At the HSE06 ΔSCF on r2SCAN+rVV10 geometries level, a C atom (in C9H17HfN2O3; bonded to H and 2 C; C-C 1.34 to 1.48 Å) of the adsorbed product of the step O-Hf(C5H5)(NMe2)2* + O3 → O-Hf(NMe2)2(C5H5O3)* (earlier: HfCp(NMe2)3 binds at O-H and loses NMe2 as HNMe2) on (101)-oriented α-cristobalite SiO₂ with a single-silanol surface concentration of 4.9 × 10¹⁴ cm⁻² (adsorbate coverage of 0.61 per nm²) (remark: not checked against measurements; the product may have lower forms) shows a carbon 1s core-electron binding energy shift (ΔCEBE) relative to C bonded to H, 2 C and Hf in tris(dimethylamino)cyclopentadienyl hafnium vapor of 0.14 eV.
According to optB88-vdW//rev-vdW-DF2, the surface reaction C₂H₄_ads → CH₂CH_ads + H_ads on Rh(111) with 6.0 × 10¹⁴ cm⁻² of preadsorbed CH₃C (supercell area of 1.01 nm²) (remark: the same calculation in rev-vdW-DF2 missed its lab check on clean surfaces' barriers; any barrier to entering the layer is left out) has a transition-state energy relative to the gas-phase reactant of -0.19 eV.
According to ωB97M-V//ωB97X-D3(BJ), the gas-phase ion-pair formation e⁻ + ZrHF3 → ZrF3⁺ + H⁻ + e⁻ (remark: not checked against measurements) has a minimum energy thermochemically required for the reaction at 0 K of 10.28 eV.
At the LAK on r2SCAN geometries level, a Ga atom (bonded to 4 O; 2.39 Å from the defect) at interstitial H (charge -1; as a hydroxyl; nearest metals Zn at 2.3 Å, Ga at 2.4 Å, Ga at 2.4 Å, In at 2.8 Å and In at 2.9 Å) in amorphous In-Ga-Zn-O (In:Ga:Zn = 2:2:1) (remark: such values missed their lab check; a learned potential made the glass; it may ionize in a larger cell; metals trap two of the electrons, and in HSE06 such forms are almost never as stable as charge +1) shows a gallium-71 quadrupolar coupling C_Q of -16.5 MHz.
According to a collision-limit estimate on ωB97M-V//PBE0-D3(BJ), the gas-phase reaction IrI → Ir + I (remark: not checked against measurements; spin-orbit coupling is treated only roughly) has an upper limit of log10 k∞ (k∞ in s⁻¹) at 200 °C of -12.0, an upper limit of log10 k∞ (k∞ in s⁻¹) at 300 °C of -7.3 and an upper limit of log10 k∞ (k∞ in s⁻¹) at 400 °C of -4.0.
At the PBEsol level, Ni2 cluster on defective freestanding 1L-MoS₂, with 1 of every 16 top-face S atoms missing (most stable structure located, not reacted with the substrate) (remark: the same calculation in r2SCAN+rVV10 missed its lab check; each separated part has a vacancy of its own; a cluster changed between flat and heaped in this method) shows an E_b = [n E_adatom/slab − E_cluster/slab − (n − 1) E_slab]/n of -0.39 eV and an adatom detachment energy (one atom, final state an isolated adatom) of -0.78 eV.
At the r2SCAN on HSE06 geometries level, a substitutional copper atom (CuSi) in Si (charge 0, spin 1/2, about Cs symmetry, nucleus: Si with 4 Si at 2.36 to 2.37 Å, 3.87 Å from the atom with the most spin, mean of 2 alike) (remark: not the lowest state that a search found; not HSE06's ground state; may be spin-contaminated; sensitive to the k-mesh; the isotropic part lacks core polarization) shows a ²⁹Si isotropic hyperfine coupling constant of -12.8 MHz and a ²⁹Si anisotropic hyperfine parameter b (with A∥ = a + 2b) of -3.11 MHz.
According to ωB97X-D3(BJ), gaseous SiF3(OCH2CF3) (name: trifluoro(2,2,2-trifluoroethoxy)silane) has a zero-point energy correction of 1.597 eV.
At the r2SCAN+rVV10 level, polar orthorhombic (Pca21) HfO2 with Lu on 6.25% of the cation sites and compensating vacancies on 1.56% of the O sites ((001) film at 0% biaxial strain, one quasi-random Hf30Lu2O63 cell, single domain, axis 1 the long one and 3 along the polarization as counted from fluorite) (remark: not checked against measurements) shows a second-order elastic constant C11 of 394 GPa, a second-order elastic constant C22 of 402 GPa, a second-order elastic constant C33 of 398 GPa, a second-order elastic constant C23 of 132 GPa, a second-order elastic constant C13 of 120 GPa and a second-order elastic constant C12 of 155 GPa.
At the HSE06 on r2SCAN+rVV10 geometries level, cubic zincblende Al₀.₈₃Sc₀.₁₇N having O on 6.25% of its anion sites and compensating vacancies on 2.08% of its cation sites (no applied stress, one SQS realization with cell contents Al₃₉Sc₈N₄₅O₃) (remark: not checked against measurements) shows a valence-band-edge shift from the wurtzite phase, referenced to the anions of 0.52 eV and a conduction band edge position relative to the wurtzite conduction band edge, aligned at the anions of -0.99 eV.
According to r2SCAN+rVV10, a shorted FeCAP made of (001)-oriented Pca21 HfO₂ and (111)-oriented, carbon-terminated TaC electrodes (8 cation planes thick, rock-salt TaC strained to fit the film, single domain, polarization counted from cubic fluorite, planes counted from the interface that the polarization points away from) (remark: not checked against measurements; an electrode reconstructed; an interface reacted) has a DOS at the Fermi level in cation layer 1 of 0.045 per eV per cation, a DOS at the Fermi level in cation layer 2 of 0.0026 per eV per cation, a DOS at the Fermi level in cation layer 3 of 0.00012 per eV per cation, a DOS at the Fermi level in cation layer 4 of 9.9e-06 per eV per cation, a DOS at the Fermi level in cation layer 5 of 1.6e-05 per eV per cation and a DOS at the Fermi level in cation layer 6 of 0.00020 per eV per cation.
According to ωB97M-V/SMD//B3LYP-D4 with 12 explicit outer waters, [AsCl(OH)₂] in aqueous solution (three-coordinate pyramidal, singlet) has a total IAO charge on the outer water molecules of 0.03 e.
According to transition-state theory on r2SCAN+rVV10 (no better than guessing on published processes), the initial uptake of HfCl4 after the inhibitor trimethoxy(propyl)silane (100 Pa; a full layer wherever it stays) on uncovered W(110) vs. NH₂/NH-terminated amorphous Si₃N₄ (4.3 and 4.3 per nm² respectively) (P_prec = 10 Pa) (remark: this method missed its lab check on sticking probabilities; first steps on ideal surfaces, not a film's selectivity; one patch of a glass that a learned potential made; the slab has a lower form; this approach missed its lab check on selectivity) has a log10[uptake rate on W(110) / uptake rate on Si₃N₄] at 150 °C of 0.0.
At the rev-vdW-DF2 level, the surface reaction CH₃NCCH* + O* ⟶ CH₂NCCH* + OH* on the Ru(101̄1) slab shows a transition-state C–H bond length for the bond being broken of 1.60 Å, a d(H–O) at the transition state for the incipient bond of 1.11 Å, a magnitude of the imaginary frequency at the transition state in the rigid-slab approximation of 786 cm^-1, a net charge on the adsorbate at the saddle point (Bader partitioning) of -1.38 e and a ZPE correction to E_a,fwd of -0.15 eV.
According to transition-state theory with Eckart tunneling on ωB97M-V//ωB97X-D3(BJ), the gas-phase reaction H2O + Si(NH2)4 → NH3 + Si(OH)(NH2)3 (second reactant: a molecular model of an amino group; surface modeled: silicon nitride) (remark: not checked against measurements) has a log10 of the per-collision reaction probability at 100 °C in the high-pressure limit of -14.5, a log10 of the per-collision reaction probability at 200 °C in the high-pressure limit of -12.4, a log10 of the per-collision reaction probability at 300 °C in the high-pressure limit of -10.9 and a log10 of the per-collision reaction probability at 400 °C in the high-pressure limit of -9.9.
According to r2SCAN+rVV10, an inhibitor layer of butylphosphonic acid (bound by BuPO3H2 + OH* → PC4H10O3* + H2O) on amorphous HfO2 with 6.7 OH per nm² (1.19 nm² cell, 0.8 molecules per nm²) (remark: one patch of a glass that a learned potential made; sensitive to the site; some protons have moved) has an average O-Hf distance in the surface bonds of 2.04 Å, a mean q_B of the largest adsorbed fragment of each molecule of -1.45 e and a shift in the slab cell's dipole moment on inhibitor coverage, relative to the uninhibited surface (positive end towards vacuum counted as positive) of 0.02 e Å.
At the HSE06 on r2SCAN geometries level, an O atom (bonded to 3 In at 2.02 to 2.11 Å) in amorphous In-Ga-Zn-O (In:Ga:Zn = 2:1:1) (melt-quench model no. 7, without defects) (remark: such values missed their lab check; a learned potential made the glass) shows a ¹⁷O QCC (C_Q) of 5.26 MHz.
According to LAK, interstitial H in an amorphous SiO₂ stack with Ru(0001) electrodes on both sides and 1.1 extra O per nm² (d = 1.1 Å from the electrode's outermost plane, interface 1, 10.5×10¹³ cm^-2) (remark: one site in one model; not checked against measurements) has a ΔE_f at the gate-electrode Fermi level, H₂ molecules as reference of -0.59 eV.
At the PBEsol level, wurtzite GaN with Mg on 25% of the cation sites and Ge on 25% of the cation sites (stress-free, one quasi-random Ga24Mg12Ge12N48 cell) (remark: not checked against measurements) shows a squared thickness-mode coupling factor k_t² of 2.7 %.
According to HSE06, Ce-doped polar orthorhombic Hf₀.₅Zr₀.₅O₂ (Pca2₁) with Ce on 3.12% of cation sites (no applied stress, one SQS realization with cell contents Zr₁₆Hf₁₅CeO₆₄) (remark: not checked against measurements) has a K_VRH of 214 GPa and a polycrystalline shear modulus in the Hill approximation of 111 GPa.
According to r2SCAN, Ti at the Al site of the metastable Σ5 (310)[001] symmetric tilt boundary in θ-phase CuAl₂ (solute on the roomiest Al site, 0.91 nm² of boundary per solute atom) (remark: not checked against measurements) has a solute segregation energy, referenced to a substitutional site in bulk CuAl₂ (negative values favour segregation) of -0.07 eV.
According to HSE06, O vacancy with added N near the amorphous SiO₂/amorphous InGaZnO₄ interface (model 2) (0.5 Å from interface 1 on the amorphous InGaZnO₄ side) (remark: one site in one model; shallow levels aren't counted; includes a wider rearrangement of the stack; a charge that is stable in HSE06 wasn't tried in r2SCAN) has an equilibrium trap charge state with E_F at E_v of a-InGaZnO₄ of 3 e and a stable charge state at the CBM of amorphous InGaZnO₄ of -1 e.
At the r2SCAN+rVV10//rev-vdW-DF2 level, the reaction Mo((CH3)3CN)2(N(CH3)2)2* → Mo((CH3)3CN)(N(CH3)2)2* + (CH3)3CN* on Mo(110) precovered with 3.4 N(CH3)2 per nm² (1.75 nm² cell) (remark: the same calculation in rev-vdW-DF2 missed its lab check on clean surfaces' barriers) shows a barrier height from the adsorbed reactant to the transition state of 0.62 eV and a transition-state energy relative to the gas-phase reactant of -0.07 eV.
According to PBEsol, randomly distributed H interstitials in tetragonal WSi₂ [No. 139] (defect-to-lattice-site ratio 3.2:100) has a DOS at E_F of 0.14 states/(eV atom).